First-principles data

YSc₇N₈ in P4/mmm, no. 123, oxygen atom occupying a nitrogen lattice site (site 2 of 5), doped with 12.5% oxygen by r²SCAN+rVV10 => theoretical ε(lowest unoccupied) − ε(highest occupied) 0.000 eV
GeSi₃ in P31m, no. 157 by SOGGA11 => theoretical ε(lowest unoccupied) − ε(highest occupied) 0.021 eV
Th2S2SeH2, Bi substituting for Se in a sheet, 1 in 4 by LDA (VWN) (remark: doubtful: differences from other cells or methods may come from unequal k-meshes, smearings or other settings) => theoretical ε(lowest unoccupied) − ε(highest occupied) 0.000 eV
Al₇N₂As₅ in Cm, no. 8, selenium atom occupying an arsenic lattice site (site 3 of 3), site fraction 1/10 by DFT-HSE06 => theoretical ε(lowest unoccupied) − ε(highest occupied) 0.000 eV
TaTe₄ (tantalum tetratelluride) in C2/c, no. 15, magnesium atom occupying a tantalum lattice site, site fraction 1/6 by DFT-HSE06 => theoretical ε(lowest unoccupied) − ε(highest occupied) 0.000 eV
In₃Ga₅N₈ in Pm, no. 6, neutral native nitrogen interstitial, 32 atoms/cell by DFT-PBEsol => theoretical ε(lowest unoccupied) − ε(highest occupied) 0.000 eV
Ca2Ta2O7 in Fd-3m, P substituting for O (next to 2 Ta), 1 in 28 by DFT-r2SCAN => theoretical ε(lowest unoccupied) − ε(highest occupied) 0.488 eV
YCd₂BiO₆ in R3, no. 146, neutral vacant bismuth site, 40 atoms/cell by TASK => theoretical ε(lowest unoccupied) − ε(highest occupied) 0.388 eV
Y₄ZnSe₃ in Pm3̄m, no. 221, nickel atom occupying a zinc lattice site, site fraction 1/4 by DFT-PBEsol (remark: doubtful: the moment doesn't fit the electron count, so bands are partly filled on this k-mesh) => theoretical ε(lowest unoccupied) − ε(highest occupied) 0.000 eV
In₅Ga₂P₂As₅ in Imm2, no. 44, neutral arsenic-on-indium antisite defect (next to 3 As and 1 P), 28 atoms/cell by DFT (LDA) => theoretical ε(lowest unoccupied) − ε(highest occupied) 0.015 eV
Hf2Ti2S5Se3 in P3m1, Nb substituting for Hf (site 1 of 2), 1 in 8 by r²SCAN+D3(BJ)-ATM => theoretical ε(lowest unoccupied) − ε(highest occupied) 0.000 eV
RaCuB₂O₅ in C2, no. 5, gold atom occupying a copper lattice site, site fraction 1/6 by DFT-HSE06 => theoretical ε(lowest unoccupied) − ε(highest occupied) 2.300 eV, total spin magnetic moment of the cell 6 μ_B, largest on-site spin moment 0.757 μ_B
In₅Ga₂P₅As₂ in Cm, no. 8, mercury atom occupying an indium lattice site (site 1 of 5), site fraction 1/15 by DFT-PBEsol => theoretical ε(lowest unoccupied) − ε(highest occupied) 0.000 eV
GaPb₇S₄Te₄ in Cm, no. 8, near configuration by DFT-PBEsol => theoretical ε(lowest unoccupied) − ε(highest occupied) 0.000 eV
orthorhombic vanadium pentoxide in Pmmn, no. 59, manganese atom occupying a vanadium lattice site, site fraction 1/8 by DD-r²SCANH => theoretical ε(lowest unoccupied) − ε(highest occupied) 3.598 eV, total spin magnetic moment of the cell 2 μ_B, largest on-site spin moment 2.115 μ_B
As₂Te₃ (arsenic telluride), chlorine atom occupying a tellurium lattice site (3-fold site) in a sheet, doped with 8.33% chlorine by DFT-HSE06 => theoretical ε(lowest unoccupied) − ε(highest occupied) 0.000 eV
TiVO₄ in P1̄, no. 2, sulfur atom occupying an oxygen lattice site (site 3 of 4), site fraction 1/24 by LDA+U => theoretical ε(lowest unoccupied) − ε(highest occupied) 0.948 eV
alpha-uranium oxytetrafluoride, sulfur atom occupying a fluorine lattice site (site 3 of 3), site fraction 1/24 by LDA+U => theoretical ε(lowest unoccupied) − ε(highest occupied) 0.689 eV
Cs7Fe4F15 in P21/c by LDA+U => theoretical ε(lowest unoccupied) − ε(highest occupied) 1.775 eV
CsAg₃Br₆ in P1, no. 1, neutral vacant bromine site (site 6 of 6), 30 atoms/cell by r²SCAN+D3(BJ)-ATM (remark: doubtful: a missing or small moment may come from starting with too little spin, or none) => theoretical ε(lowest unoccupied) − ε(highest occupied) 0.000 eV
Fe3Al2Si3 in P-1, Sn substituting for Al (15-fold site), 1 in 8 by DFT (LDA) => theoretical ε(lowest unoccupied) − ε(highest occupied) 0.000 eV
CdHg2ZnTe4 in P-42m, neutral Zn-on-Hg antisite, 32-atom cell by PBEsol+D3(BJ) => theoretical ε(lowest unoccupied) − ε(highest occupied) 0.158 eV
Ba5Pd2Sn in Fmmm, neutral H interstitial, 32-atom cell by DFT-HSE06 (remark: doubtful: the moment doesn't fit the electron count, so bands are partly filled on this k-mesh) => theoretical ε(lowest unoccupied) − ε(highest occupied) 0.000 eV, total spin magnetic moment of the cell 2.301 μ_B, largest on-site spin moment 0.053 μ_B
Ge₂Si in Pmm2, no. 25, neutral vacant germanium site (site 5 of 8), 48 atoms/cell by BEEF-vdW => theoretical ε(lowest unoccupied) − ε(highest occupied) 0.000 eV
MgC₂ (magnesium acetylide) in P4₂/mnm, no. 136, rhenium atom occupying a magnesium lattice site, site fraction 1/16 by rev-vdW-DF2 => theoretical ε(lowest unoccupied) − ε(highest occupied) 0.504 eV
orthorhombic copper germanate, cadmium atom occupying a germanium lattice site, site fraction 1/6 by revPBE0 (remark: not the ground state) => theoretical ε(lowest unoccupied) − ε(highest occupied) 2.628 eV, total spin magnetic moment of the cell 4 μ_B, largest on-site spin moment 0.788 μ_B
Fe₃Sn₇ in Im3̄m, no. 229 by DFT-HSE06 => theoretical ε(lowest unoccupied) − ε(highest occupied) 0.115 eV
Al2NP in R3m, Sn substituting for P, 1 in 7 by DFT (LDA) => theoretical ε(lowest unoccupied) − ε(highest occupied) 0.000 eV
Mg₃Ga₂GeO₈ in Cm, no. 8, neutral vacant gallium site (site 1 of 2), 28 atoms/cell by DSH => theoretical ε(lowest unoccupied) − ε(highest occupied) 2.471 eV, total spin magnetic moment of the cell 3 μ_B, largest on-site spin moment 0.853 μ_B
tetradymite-type Sb₂SeTe₂ by BEEF-vdW => theoretical ε(lowest unoccupied) − ε(highest occupied) 0.105 eV
stannite-type Cu₂HgGeTe₄ by SOGGA => theoretical ε(lowest unoccupied) − ε(highest occupied) 0.000 eV
In₂Al₂AsSb₃ in Pm, no. 6, gallium atom occupying an indium lattice site (next to 4 Sb), site fraction 1/8 by BEEF-vdW (remark: doubtful: the k-points may have missed a band edge, or a crossing of bands) => theoretical ε(lowest unoccupied) − ε(highest occupied) 0.042 eV